Simulation summary

| Crystal | Space group | Theory | Result |
|---|---|---|---|
| monoclinic Zr2TiNi3PdAs4 | Pm, no. 6 | r²SCAN | Zr 4d PDOS per atom integrated over occupied states 3.2; zirconium 4d band centre (filled states only, Fermi level at zero) -3.09 eV; Ti 3d PDOS per atom integrated over occupied states 2.9; titanium 3d band centre (filled states only, Fermi level at zero) -2.23 eV; Ni 3d PDOS per atom integrated over occupied states 8.9; nickel 3d band centre (filled states only, Fermi level at zero) -2.27 eV |
| tetragonal La2Ga2Al | P4/mbm, no. 127 | r²SCAN | Ga 4p PDOS per atom integrated over occupied states 2.1; gallium 4p band centre (filled states only, Fermi level at zero) -1.93 eV; Al 3p PDOS per atom integrated over occupied states 2.1; aluminum 3p band centre (filled states only, Fermi level at zero) -2.00 eV |
| monoclinic GePO3F | P21/c, no. 14 | r2SCAN+rVV10 | Ge 4s PDOS per atom integrated over occupied states 1.7; occupied Ge 4s band center relative to the valence band maximum -3.91 eV; Ge 4p PDOS per atom integrated over occupied states 1.2; occupied Ge 4p band center relative to the valence band maximum -3.50 eV; P 3p PDOS per atom integrated over occupied states 1.0; occupied P 3p band center relative to the valence band maximum -6.37 eV |
| Sr6N3H2Br | P-3m1 | r²SCAN | N 2p PDOS per atom integrated over occupied states 4.9; occupied N 2p band center relative to the valence band maximum -0.31 eV; H 1s PDOS per atom integrated over occupied states 1.6; occupied H 1s band center relative to the valence band maximum -3.01 eV; Br 4p PDOS per atom integrated over occupied states 5.7; occupied Br 4p band center relative to the valence band maximum -4.11 eV |
| orthorhombic Rb2TlCo2F7 | Imm2, no. 44 | r2SCAN+U | Rb 4p PDOS per atom integrated over occupied states 6.0; occupied Rb 4p band center relative to the valence band maximum -8.99 eV; Tl 6s PDOS per atom integrated over occupied states 1.9; occupied Tl 6s band center relative to the valence band maximum -2.31 eV; Tl 6p PDOS per atom integrated over occupied states 0.5; occupied Tl 6p band center relative to the valence band maximum -3.95 eV |
| orthorhombic La2Pd2Ge | Immm, no. 71 | r²SCAN | Ge 4s PDOS per atom integrated over occupied states 1.4; germanium 4s band centre (filled states only, Fermi level at zero) -8.47 eV; Ge 4p PDOS per atom integrated over occupied states 3.0; germanium 4p band centre (filled states only, Fermi level at zero) -2.29 eV |
| weberite Na2MgScF7 | - | r²SCAN | Sc 3d PDOS per atom integrated over occupied states 1.0; occupied Sc 3d band center relative to the valence band maximum -2.15 eV; F 2p PDOS per atom integrated over occupied states 5.7; occupied F 2p band center relative to the valence band maximum -1.34 eV |
| monoclinic Ba3GaSn3 | C2/m, no. 12 | r²SCAN | Ba 5p PDOS per atom integrated over occupied states 6.0; barium 5p band centre (filled states only, Fermi level at zero) -14.17 eV; Ga 4s PDOS per atom integrated over occupied states 1.3; gallium 4s band centre (filled states only, Fermi level at zero) -6.35 eV; Ga 4p PDOS per atom integrated over occupied states 2.4; gallium 4p band centre (filled states only, Fermi level at zero) -2.97 eV |